Computed values

non-crystalline In-Zn oxide of metal composition In:Zn = 5:1, O atom (bonded to 3 In and 1 Zn; 2.43 Å from the defect) at an O vacancy holding two H (charge +2; as one H on metal and a hydroxyl; the missing O was bonded to 3 In; nearest metals In at 2.0 Å, In at 2.3 Å, In at 2.7 Å, Zn at 2.8 Å and In at 3.5 Å) by HSE06 on r2SCAN geometries (remark: such values missed their lab check; a learned potential made the glass) → C_Q (e²qQ/h) of ¹⁷O 2.78 MHz